First-principles data

According to r2SCAN+rVV10 with HSE06 band edges, a vacancy on the silicon sublattice (V(Si)) in SiSe2 (I-42d) (remark: further charges may be stable) has a FWHM at room temperature of the luminescence from hole capture by a centre of charge -1 of 0.51 eV.